First-principles data

crystal	space group	functional	result
tumchaite (Na2ZrSi4O11·2H2O)	-	DFT-r2SCAN	O 2p PDOS per atom integrated over occupied states 5.1; occupied O 2p band centre relative to the VBM -2.51 eV
Au8Ag3Sr	R3m, no. 160	DFT-r2SCAN	Ag 4d PDOS per atom integrated over occupied states 9.9; Ag 4d-band center vs. EF (occupied states) -4.26 eV; Au 5d PDOS per atom integrated over occupied states 9.8; Au 5d-band center vs. EF (occupied states) -4.55 eV